{"compound": "S-substituted amorphous Al2O3 (0.9 O/nm² replaced, initially bare surface)", "system": "reaction O(surface) + 1/2 S2(g) → S(surface) + 1/2 O2(g), 1.11 nm² surface cell", "method": "RPBE//r2SCAN+rVV10", "remark": "not checked against measurements; one patch of a glass that a learned potential made", "mean reaction energy between zero coverage and this coverage [eV]": 1.79}
{"compound": "monoclinic-phase Hf0.5Zr0.5O2 (P21/c) with 1.56% of anion sites occupied by Se", "system": "stress-free, Hf16Zr16O63Se SQS supercell, one configuration", "method": "HSE06", "remark": "not checked against measurements", "smallest pseudocubic lattice constant [Å]": 5.150, "pseudocubic lattice parameter b_pc, with a_pc ≤ b_pc ≤ c_pc [Å]": 5.232, "largest of the three pseudocubic cell lengths [Å]": 5.283}